{"formula": "Mg4SiSn", "sg": "P4/mmm", "xc": "HSE06 hybrid DFT", "theoretical band gap [eV]": 0.26}
{"formula": "CCo2", "sg": "Pnnm", "case": "(001) in-plane biaxial strain of -1.5%", "xc": "HSE06 hybrid DFT", "theoretical band gap [eV]": 0.00}